Simulation summary

formula; symmetry; method; remark; formation energy referenced to the Pmm2 phases of Pb2ZrSnO6 and Pb2HfSnO6 [meV/atom]
Sn2ZrHfPb4O12; #38; TPSS; doubtful: it includes the strain energy of another functional's geometry; 0.114